DFT results

When Nb6Mg3O11 (space group P-3m1) is calculated with r2SCAN, the bulk modulus K is 197 GPa. We ran PBE on Zr2V3Co (space group P63/mmc) and found that its bulk modulus K is 154 GPa. When Ni3GaAl (space group R-3m) is calculated with r2SCAN, the bulk modulus K is 185 GPa. When CdI2-type CoO2 is calculated with r2SCAN+U, the bulk modulus K is 58 GPa.